Computed values

interstitial Ga near the interface of amorphous HfO2 on amorphous In3GaZn2O8, 0.1 Å into the amorphous HfO2 from interface 2, bonded to 5 O at charge +3 by r2SCAN (remark: one site in one model; shallow levels aren't counted; includes a wider rearrangement of the stack) => most stable charge state over the full EF range of the a-In₃GaZn₂O₈ bandgap 3 e
gas-phase reaction RuOF₄ + HI → RuOF₃I + HF by ωB97M-V//ωB97X-D3(BJ) (remark: this method missed its lab check on transition metals' reaction enthalpies) => 298 K reaction enthalpy -71.9 kJ/mol, ΔGr at 1 bar and 100 °C -75.2 kJ/mol, ΔGr at 1 bar and 200 °C -76.0 kJ/mol, ΔGr at 1 bar and 300 °C -76.9 kJ/mol, ΔGr at 1 bar and 400 °C -77.9 kJ/mol